DFT results

Q: What does r2SCAN meta-GGA give for neutral As on the Sn site (next to 6 As) in ordered SnAs₀.₇₅P₀.₂₅ [Pm3̄m] (simulation box of 32 atoms)?
A: The DOS near EF (about ±0.4 eV) is 0.316 states/eV per atom.

Task: estimate the rev-vdW-DF2 result for a neutral Sb monovacancy in Ge₂SbGaTe₅ [P3m1] (simulation box of 36 atoms).
Answer: average outward displacement of the defect's nearest neighbors -0.044 Å and largest host-atom relaxation distance 0.262 Å

Q: What does GGA-PBEsol give for Ge4Te3Se [R3m]?
A: The formation energy is -0.12 eV per atom.

Task: estimate the r2SCAN meta-GGA result for an ultrathin sheet of GeSe.
Answer: CBM depth below vacuum 3.35 eV

Q: What does vdW-DF-cx give for a neutral O interstitial in monoclinic Sc₂O₃ (30-atom supercell, O-rich conditions) (remark: doubtful: it includes the strain energy of another functional's geometry)?
A: The energy of formation is 0.91 eV.

Q: What does PBE+D3(BJ) give for Hf2ZrS3Se3 [Cm]?
A: The harmonic average of the effective mass of holes over crystal directions is 0.356 m_0.

Q: What does WC give for the (001) surface of titanium nitride (TiN) (slab thickness = 6.3 Å) (remark: doubtful: it includes the strain energy of another functional's geometry)?
A: The surface energy is 1.45 J m-2.

Task: estimate the GGA-PBEsol result for a film with its surfaces parallel to the (110) planes of Al (approximately 7 Å thick, with Fe on the outermost Al sites).
Answer: magnetic moment 0.41 μB/atom